[HSE06 ΔSCF on r²SCAN geometries] amorphous InGaZnO4 (cooled at 3 K/ps), O atom (neighbours Ga at 1.95 Å (which has 4 O), Ga at 2.00 Å (4 O), In at 2.07 Å (4 O), Zn at 2.11 Å (5 O); 2.44 Å from the defect) at an O vacancy (charge +2; the missing O was bonded to 2 In, 1 Ga and 1 Zn; nearest metals Zn at 2.0 Å, In at 2.4 Å, Ga at 2.6 Å, In at 2.8 Å and Zn at 3.2 Å) (remark: not checked against measurements; a learned potential made the glass; without the cell's charged background, about 0.2 eV higher per unit of positive charge): core-electron binding energy shift ΔCEBE of O 1s from the O mean in the defect-free film = 1.16 eV